We ran r2SCAN+rVV10 on C14H22Cd2N6O12 [P-1] and found that its electron mass within layers is 23 m_e, its electron density of states mass is 13 m_e, its effective density of conduction states at 300 K is 1.1e+21 per cm³, its distance to the next conduction band is 0.02 eV, its hole mass is 21 m_e and its hole mass within layers is 21 m_e.
When Rb2GeTeSeS [C2/m] is calculated with r2SCAN+rVV10, the computed least direct gap is 1.88 eV and the computed band gap with spin-orbit coupling is 1.64 eV.
When RbAlSiO4 [P63] is calculated with HSE06, the computed band gap is 6.38 eV.
We ran r²SCAN on Ni2Rh2Zn [#12] and found that its volume is 12.5 Å³/atom.
When TmCo2Si2 [#139] is calculated with r²SCAN, the bulk modulus is 166 GPa.
When Ca2Cu4InGa3 [P-4m2] is calculated with r²SCAN, the plasma frequency is 5.59 eV, the rms Fermi velocity is 7.32 ×10⁵ m/s, the resistivity times mean free path is 12.1 ×10⁻¹⁶ Ω m², the lowest plasma frequency is 3.74 eV, the highest plasma frequency is 6.32 eV and the resistivity times mean free path along best axis is 9.63 ×10⁻¹⁶ Ω m².
We ran r2SCAN+rVV10 on CsYP2Se4S3 [#5] and found that its field gradient Vzz (Cs) is 4.38 ×10²¹ V/m², its field gradient's asymmetry (Cs) is 0.81, its quadrupole coupling size (Cs) is 0.364 MHz, its highest NQR line (Cs) is 0.072 MHz, its field gradient Vzz (Y) is 1.63 ×10²¹ V/m² and its field gradient's asymmetry (Y) is 0.23.
We ran r2SCAN+rVV10 on C8H16CuN8Pt [#2] and found that its elastic constant (C45) is 1.4 GPa, its elastic constant (C46) is -0.2 GPa and its elastic constant (C56) is -2.0 GPa.
We ran r2SCAN + SOC on LiMgPSe4 [#82] and found that its valence spin splitting is 0.00 meV, its valence spin splitting coefficient α is 0.05 eV Å and its conduction spin splitting is 0.00 meV.
When PaHSeBr [#160] is calculated with r2SCAN+rVV10, the permittivity at 633 nm (ε1) is 6.8 and the permittivity at 633 nm (ε2) is 0.14.
When SrCuTe2Se4 [#121] is calculated with r2SCAN+rVV10, the interband ε2 (0.5 eV) is 47, the interband ε2 (0.75 eV) is 56, the interband ε2 (1 eV) is 26, the interband ε2 (1.25 eV) is 15, the interband ε2 (1.5 eV) is 9.5 and the interband ε2 (2 eV) is 7.0.
We ran r²SCAN on YNbPt2Sn2 [Pmn21] and found that its field gradient Vzz (Y) is 2.12 ×10²¹ V/m², its field gradient's asymmetry (Y) is 0.87, its field gradient Vzz (Nb) is 1.96 ×10²¹ V/m², its field gradient's asymmetry (Nb) is 0.92, its quadrupole coupling size (Nb) is 15.1 MHz and its highest NQR line (Nb) is 2.34 MHz.
When Sr2Ca6Ir [#225] is calculated with r²SCAN, the colour CIELAB (L*) is 80, the colour CIELAB (a*) is -2, the colour CIELAB (b*) is 8 and the colour CIELAB (C*) is 8.
When LiSH·H2O [#12] is calculated with r2SCAN+rVV10, the volume is 11.4 Å³/atom.
We ran r²SCAN on CaMgAg6 [#25] (remark: metallic, and in good metals electrons carry most of the heat) and found that its bulk over shear modulus is 3.06, its longitudinal sound speed is 3.60 km/s, its transverse sound speed is 1.72 km/s, its mean sound speed is 1.93 km/s, its Debye temperature is 216 K and its minimum lattice thermal conductivity is 0.55 W/(m K).
We ran r2SCAN+rVV10 on K5H4Br [R-3m] and found that its electron mass (in the ab plane) is 0.54 m_e and its electron mass (along c) is 1.2 m_e.
When Mn4Cu2Ga3 [P-6m2] is calculated with r²SCAN, the electrons per atom (filled shells, Mn 3d) is 5.6, the band centre from the Fermi level (filled shells, Mn 3d) is -2.94 eV, the electrons per atom (filled shells, Cu 3d) is 9.7, the band centre from the Fermi level (filled shells, Cu 3d) is -3.51 eV, the electrons per atom (filled shells, Ga 4s) is 1.3 and the band centre from the Fermi level (filled shells, Ga 4s) is -7.12 eV.
When CaAgBiS3 [#11] is calculated with r2SCAN shifted to the HSE06 gap + SOC, the refractive index at 589 nm (perpendicular to the bc plane) is 3.37, the refractive index at 589 nm (along b) is 3.53 and the refractive index at 589 nm (along c) is 3.76.
When BaAuGa2Ge [P4mm] is calculated with r²SCAN, the electrons per atom (filled shells, Ba 5p) is 5.9, the band centre from the Fermi level (filled shells, Ba 5p) is -13.41 eV, the electrons per atom (filled shells, Au 5d) is 9.6, the band centre from the Fermi level (filled shells, Au 5d) is -5.01 eV, the electrons per atom (filled shells, Ga 4s) is 1.3 and the band centre from the Fermi level (filled shells, Ga 4s) is -5.98 eV.
We ran r²SCAN on Cu3AgAu4 [#51] and found that its field gradient Vzz (Ag) is -2.27 ×10²¹ V/m² and its field gradient's asymmetry (Ag) is 0.34.
When Fr2NaSb [P63/mmc] is calculated with r2SCAN+rVV10, the volume is 47.1 Å³/atom.
We ran r²SCAN on Ca2Pd5P2 [#123] and found that its formation energy is -0.86 eV/atom.
When La4RuIr [#65] is calculated with r²SCAN, the nearest neighbours (La–Ru) is 2.86 Å and the nearest neighbours (La–Ir) is 2.88 Å.
When La2Ir2Si2C [#12] is calculated with r²SCAN, the interband ε2 (3 eV) is 12 and the interband ε2 (5 eV) is 9.1.